DFT results

| compound | space group | theory | reflectance (450 nm) [%] | reflectance (550 nm) [%] | reflectance (633 nm) [%] | reflectance (650 nm) [%] |
|---|---|---|---|---|---|---|
| Ru4PrP12 | Im-3 | r2SCAN | 43 | 43 | 45 | 45 |
| Au2Pd4La3 | C2/m | r2SCAN | 47 | 45 | 44 | 44 |
| Zn3Cu2PtHf3 | P-62m | r2SCAN | 56 | 63 | 55 | 53 |
| Zr2Ir2Zn | Immm | r2SCAN | 46 | 41 | 50 | 52 |